First-principles data

Task: estimate the r2SCAN + SOC result for mobile holes (h⁺) in InGa3N4 [Cm].
Answer: thermopower S with 1e+18 carriers/cm³ at 600 K 667 μV K⁻¹, thermopower S with 1e+19 carriers/cm³ at 600 K 470 μV K⁻¹, thermopower S with 1e+20 carriers/cm³ at 600 K 284 μV K⁻¹ and thermopower S with 1e+21 carriers/cm³ at 600 K 144 μV K⁻¹